| Crystal | Space group | System | Method | Remark | Formation energy per atom [eV per atom] | experimental value |
|---|---|---|---|---|---|---|
| CdSbS3 | C2/m | - | PET-OMat-S (machine-learned potential) | doubtful: it includes the strain energy of another functional's geometry | -0.2 | - |
| cobalt arsenide | P63/mmc | - | r²SCAN | - | -0.2 | CoAs (CoP type, Pnma): formation enthalpy -13.6 kcal/mol, or -0.295 eV/atom (298 K) |
| SmAlGe | I41md | - | SevenNet-l3i5 (machine-learned potential) | - | -0.7 | - |
| TaPtS4 | P2/m | - | r2SCAN+rVV10 | doubtful: it includes the strain energy of another functional's geometry | -0.8 | - |
| In2B2N3As | Pmm2 | - | optB88-vdW | doubtful: it includes the strain energy of another functional's geometry | 0.5 | - |
| Mg4Zn3O7 | R-3m | R-3m site ordering, fraction of unlike pairs = 43% | MACE-MPA-0 (machine-learned potential) | - | -2.2 | - |
| Ga2AlN3 | R3 | - | LDA | doubtful: it includes the strain energy of another functional's geometry | -1.3 | - |
| GdFe4C | P6/mmm | - | PBE+U | - | -0.1 | - |
| GaAl | Cmmm | - | PET-OMAD-S (machine-learned potential) | - | 0.1 | - |
| niobium nitride | Fm-3m | - | GGA-PBE | - | -1.0 | NbN (phase not stated): formation enthalpy -235.9 kJ/mol, or -1.222 eV/atom (298 K) |
| lutetium tantalate | Pmn21 | - | GGA-PBE | doubtful: it includes the strain energy of another functional's geometry | -3.2 | - |
| PbCdSeTe | R3m | - | r2SCAN+rVV10+SOC | - | -0.3 | - |
| TiRuNiPt | P4mm | - | GGA-PBE | doubtful: it includes the strain energy of another functional's geometry | -0.3 | - |
| ZrPtSe4 | P-3m1 | - | vdW-DF-cx | doubtful: it includes the strain energy of another functional's geometry | -0.9 | - |
| TiNbO4 | Cmmm | - | rSCAN | doubtful: it includes the strain energy of another functional's geometry | -3.0 | - |
| Pt3GeO4 | Cm | - | rev-vdW-DF2 | - | -0.2 | - |
| NaAlSi | P4/nmm | - | GGA-PBEsol | - | -0.1 | - |
| MgZn3O4 | Amm2 | - | r²SCAN | - | -1.9 | - |
| SrHgPCl | Pmm2 | - | r2SCAN+D3(BJ)-ATM | - | -1.2 | - |
| NiCuAl4 | P4/mmm | - | SevenNet-l3i5 (machine-learned potential) | - | -0.3 | - |
| BaPd2Bi2 | P4/mmm | - | SCAN | doubtful: it includes the strain energy of another functional's geometry | -0.6 | - |
| LaIr3Ge2 | P6/mmm | - | GGA-PBEsol | - | -0.7 | - |
| Ag2CuSn | P21/m | - | PET-OMat-S (machine-learned potential) | - | 0.0 | - |
| Ca2CuSbO4 | P4/mmm | - | PBE+D3(BJ) | doubtful: it includes the strain energy of another functional's geometry | -1.7 | - |